Calculations on the etch step (*Si)3Si• + Cl2(g) → (*Si)3SiCl + Cl(g) (the dangling bond taking Cl from Cl2) on Si(111), with one H on each top Si atom (1.15 nm² cell) with rev-vdW-DF2//r2SCAN+rVV10 (remark: not checked against measurements; without the halogen atom's spin-orbit coupling) yield a ΔE$_{ads}$ prior to reaction (< 0 when bound) of -0.29 eV.

With r2SCAN ΔSCF on r2SCAN+rVV10 geometries, we obtain for an O atom (in C5H8O2; bonded to C, and to Si of the surface) of reacted acetylacetone (enol) (turned into C6H11O2 (with CH3 from the slab, on Si)) on am-SiO$_{2}$ with a surface concentration of 4.1 Si-CH$_{3}$ moieties per nm² (adsorbed at an areal density of 0.69/nm²) (remark: its lab check passed, but had no case like this; one small patch, and a learned potential made the glass; other products may be lower) an E$_{B}$(O 1s) (adsorbate-free surface E$_{vac}$ = 0, calibrated to one experimental line) of 537.55 eV, an oxygen 1s core-electron binding energy shift (ΔCEBE) from the same level in the substrate of 0.21 eV, an initial-state contribution to the O 1s core-level shift relative to the substrate peak of 0.19 eV and an O 1s final-state shift vs. the substrate line of 0.02 eV.

With rev-vdW-DF2, we obtain for CH$_{3}$ on β-Mo$_{2}$N(001) with both Mo and N atoms in the terminating layer (remark: this method missed its lab check on binding energies) a ΔG$_{ads}$ (harmonic approximation, 200 °C, 10 Pa) of -1.05 eV, a ΔG$_{ads}$ (harmonic approximation, 300 °C, 10 Pa) of -0.81 eV and a ΔG$_{ads}$ (harmonic approximation, 400 °C, 10 Pa) of -0.57 eV.

Calculations on the gas-phase ion-pair formation e⁻ + RuCpH(CO) → RuCpH⁻ + CO⁺ + e⁻ with PBE0-D3(BJ)//ωB97X-D3(BJ) (remark: not checked against measurements; a ground state's spin is unsure) yield a 0 K thermochemical threshold energy of 15.74 eV.

With HSE, we obtain for N replacing O ($\mathrm{N_{O}}$) in monoclinic IGZO (InGaZnO$_{4}$) in P2/m (ordered cations, at the O site with nearest neighbours 3 In + 1 Zn (d$_{avg}$ = 2.12 Å), spin moment 0 μB in the +5 charge state and 1 μB in the +4 charge state) (remark: it has rearranged away from the named sites; an unsure charge correction; such values missed their lab check) a full width at half maximum of the emission band at 0 K for electron capture at charge +5 of 0.56 eV.

With RPBE on r2SCAN geometries, we obtain for an Ir atom occupying an W site in amorphous WSi$_{2}$ (site-averaged) (remark: not checked against measurements; a learned potential made the glass) a substitutional energy with respect to bulk iridium and bulk tungsten of -0.65 eV.

With rev-vdW-DF2, we obtain for the reaction CHOH* → CH* + OH* on Si-terminated C49-TiSi2(021) (axes a < c < b) a d(C–O) at the transition state for the bond being cleaved of 1.77 Å, an imaginary frequency of the transition state (magnitude, rigid slab) of 381 cm^-1, a net Bader charge of the adsorbate at the transition state of -1.39 e and a ΔZPE‡ (forward) of -0.05 eV.

With scalar-relativistic LDA, we obtain for a pair of neutral Na and Ru atoms in vacuum (lowest-energy state found, classical scattering from the repulsive branch, as a function of c.m. collision energy) (remark: not checked against measurements) a cross section for momentum transfer at an energy of 100 eV of 3.33 Å², a cross section for momentum transfer at an energy of 300 eV of 1.94 Å², a cross section for momentum transfer at an energy of 1000 eV of 0.966 Å² and a cross section for momentum transfer at an energy of 3000 eV of 0.457 Å².

With PBE0-D3(BJ)//ωB97X-D3(BJ), we obtain for the ligand-exchange pathway from ZrCl$_{4}$ + SiH(CH$_{3}$)$_{3}$ to ZrHCl$_{3}$ + SiCl(CH$_{3}$)$_{3}$ in the gas phase (remark: not checked against measurements; the saddle lies below the separated products) an enthalpy of the singlet transition state relative to the separated reactants at 298 K of 81.3 kJ mol⁻¹.

With optB88-vdW//rev-vdW-DF2, we obtain for RhH adsorbed on the Al/Rh-terminated RhAl(110) surface (remark: the same calculation in rev-vdW-DF2 missed its lab check) a formation energy referenced to solid rhodium and H$_{2}$ gas of 0.48 eV.

With harmonic transition-state theory on optB88-vdW//rev-vdW-DF2, we obtain for the reaction Si2H6* → SiH3SiH2* + H* on Si-terminated tetragonal MoSi2(112) precovered with 16.9 Si per nm² (1.24 nm² cell) (remark: the same calculation in rev-vdW-DF2 missed its lab check on clean surfaces' barriers; the layer has a lower arrangement that the search missed; the surface itself rearranges; counts from the reactant's rearranged layer) a log10 of the probability of reaction per surface impingement from the gas at 300 °C of -1.2.

With ωB97X-D3(BJ), we obtain for gaseous TeO2(OH)2⁻ (doublet, anion of: dihydroxodioxotellurium) a minimum center–ligand bond length r(Te–O) of 1.800 Å, a longest Te–O distance from the central atom to a ligand of 2.064 Å, a smallest angle between two Te–O bonds at the same Te atom of 81 deg and a max. bond angle O-Te-O of 139 deg.

Calculations on substitutional Al on Ni sites at the Σ3 (111)[1-10] STGB in CsCl-structured NiAl (segregant areal density 7.04 nm^-2) with LAK + Landauer transport (remark: the same calculation in r2SCAN missed its lab check on pure metals' clean boundaries; may not be converged) yield a ΔRA relative to the clean boundary of 0.789 fΩ m², a Sharvin-corrected specific resistance of 1.51 fΩ m², a mean reflection coefficient for electrons of 61.9 % and a Landauer conductance per unit cross-sectional area of 0.4107 ×10¹⁵ S/m².

Calculations on the gas-phase reaction Mo(nPr)Cl5 → MoCl5 + nPr with a collision-limit estimate on PBE0-D3(BJ) (remark: not checked against measurements; at the collision or kT/h limit) yield a log10 of an upper bound on the high-pressure rate constant in s⁻¹ at 200 °C of 13.0 and a log10 of an upper bound on the high-pressure rate constant in s⁻¹ at 300 °C of 13.1.

With PBEsol ΔSCF on r2SCAN+rVV10 geometries, we obtain for a surface Al atom (bonded to 6 Ru and 4 Al, and to Br of the adsorbate; 0.1 Å below the adsorbate-free surface's top heavy atom; one of 2 alike) beside reacted SiBr4 (split into BrSi (on Ru), 2 × Br (on Al and Ru) and Br (on Ru)) on bare (110) face of RuAl (adsorbed at an areal density of 1.00/nm²) (remark: its lab check passed, but had no case like this; other products may be lower) an aluminum 2p3/2 core-electron binding energy shift (ΔCEBE) from the same level in the substrate of 0.68 eV.

Calculations on the reaction [S]* + Mo(PhEt)2 → [S]Mo(PhEt)* + PhEt (Mo(PhEt)2 = bis(ethylbenzene)molybdenum) at a full inhibitor layer of butanethiol (bound by BuSH → C4H9* + S* + ½ H2; 2.7 per nm²) on bare W(110) surface (supercell area of 1.48 nm²) with optB88-vdW//r2SCAN+rVV10 (remark: not checked against measurements; a structure isn't fully relaxed) yield an energy of the separated products relative to the separated reactants of 1.20 eV.

Calculations on the gas-phase dissociative electron attachment e⁻ + PhCOOH → Ph⁻ + HOCO (parent molecule: benzoic acid) with CCSD(T)//ωB97X-D3(BJ) (remark: not checked against measurements) yield a 0 K thermochemical threshold energy of 3.53 eV.

Calculations on the elementary step *NH → *H + *N on Ir(111) with harmonic transition-state theory on optB88-vdW//rev-vdW-DF2 (remark: the same calculation in rev-vdW-DF2 missed its lab check on barriers) yield a log10 of the forward rate constant in s⁻¹ at 200 °C of 1.6, a log10 of the forward rate constant in s⁻¹ at 300 °C of 3.6, a log10 of the forward rate constant in s⁻¹ at 400 °C of 5.1 and a lg(k$_{rev}$/s⁻¹) at 300 °C, site-normalised, unit coverages of 4.4.

Calculations on monoclinic (P21/c) ZrO2 with Si on 6.25% of the cation sites, with the dopants filling adjacent cation planes in turn, normal to the polar phase's b axis (stress-free, Zr30Si2O64 cell) with GGA-PBEsol (remark: not checked against measurements; the monoclinic phase is strongly distorted) yield a shortest axis of the pseudocubic unit cell of 5.109 Å, a second-longest pseudocubic lattice parameter of 5.145 Å and a longest pseudocubic lattice parameter of 5.337 Å.

With r2SCAN+rVV10//rev-vdW-DF2, we obtain for the reaction Si2H6* → 2 SiH3* on Si-terminated NiSi2(111) precovered with 3.3 acac per nm² (1.54 nm² cell, acac: acetylacetonate) (remark: the same calculation in rev-vdW-DF2 missed its lab check on clean surfaces' barriers; the clean surface's cell may differ in width) an E$_{TS}$(covered) − E$_{TS}$(clean), both relative to the gas phase of 0.59 eV.

Calculations on atomic Si adsorbed on Si-terminated PtSi(011) (axes b < a < c) with RPBE//rev-vdW-DF2 (remark: the same calculation in rev-vdW-DF2 missed its lab check) yield a ΔE$_{form}$ (ref. SiH$_{4}$(g) and H$_{2}$(g)) of 0.24 eV.

With r²SCAN, we obtain for oxygen vacancy (V_O) close to the interface between amorphous Al$_{2}$O$_{3}$ and amorphous InGaZnO$_{4}$ (6.4 Å into the amorphous InGaZnO4 from interface 1, total charge +2, reaction: H in the O vacancy + H on a nearby anion → the vacancy + H2) (remark: one path at one site in one model; only H's modes are counted; not checked against measurements) a ZPE correction to the forward barrier (H) of -0.105 eV, a zero-point vibrational energy (ZPVE) correction to the forward barrier height, deuterium case of -0.074 eV, a zero-point vibrational energy correction to the reverse activation barrier, ordinary hydrogen (¹H) of -0.039 eV, a zero-point energy correction to the reverse barrier for deuterium of -0.027 eV, a ZPE correction to ΔE$_{rxn}$ with ordinary hydrogen (protium) of -0.066 eV and a ZPE(final state) − ZPE(initial state), D isotope of -0.047 eV.

With HSE, we obtain for interstitial H near the orthorhombic Hf$_{0.5}$Zr$_{0.5}$O$_{2}$(100)/amorphous SiO$_{2}$ interface (4.1 Å into the orthorhombic Hf0.5Zr0.5O2 from interface 1, bonded to 1 O at charge +1, bonded to 1 Hf + 1 Zr at charge -1) (remark: one site in one model; the H stays a proton, with its electrons on the stack's own atoms; this method missed its lab check) an isotropic hyperfine coupling constant A$_{iso}$ of the 91Zr nucleus with the most spin density, charge state 0 of 52.5 MHz.

Calculations on Eu-doped tetragonal (P42/nmc) Hf$_{0.5}$Zr$_{0.5}$O$_{2}$ with Eu on 18.8% of cation sites and compensating vacancies on 4.69% of O sites (zero external stress, random alloy modelled by one Hf$_{13}$Zr$_{13}$Eu$_{6}$O$_{61}$ SQS) with HSE (remark: not checked against measurements; the tetragonal cell is distorted, and is tetragonal only on average; nearer to cubic than to tetragonal) yield an ε$_{∞}$ (mean) of 4.44.